Calculations on F(ads) on tetragonal WSi2(112) with Si termination and 12.9 O(ads) per nm² already present (in-plane cell area 1.24 nm²) with rev-vdW-DF2 (remark: the surface itself rearranges; may include a further rebuilding of the surface) yield a q_ads (Bader) of -0.84 e, an adsorbate-induced work function change of -0.07 eV and a highest unscaled harmonic adsorbate frequency ω_max of 705 cm^-1.